Computed values

1. MgO6Sb2(100) surface (space group P42/mnm, No. 136), 7.0 Å thick film: r2SCAN+D4 conduction band minimum below the vacuum level 6.19 eV